We ran PBEsol, quasi-harmonic to first order on Al3RhO6 (R3) and found that its αL (directional mean, 300 K, PBEsol) is 5.6 10⁻⁶/K, its linear thermal expansivity α averaged from 300 K to 1000 K using the PBEsol functional is 7.5 10⁻⁶/K, its PBEsol Grüneisen parameter γ at 300 K is 1.28 and its thermal pressure coefficient αK_T at 300 K (PBEsol) is 3.94 MPa/K. When Gd2S3-type scandium oxide is calculated with DFT-r2SCAN, the formation energy from the elements is -3.71 eV/atom. Experimentally, Sc2O3 (Ia-3) has a formation enthalpy of -1906.7 kJ/mol, or -3.9523 eV/atom (298 K). When GaTaO3 (No. 160) is calculated with DFT-r2SCAN, the mass density is 7.75 g/cm^3 and the cohesive energy per atom is 6.16 eV/atom. When Cu2Ni3O5 (No. 12) is calculated with DFT-r2SCAN, the net magnetization is 0.00 μB per atom.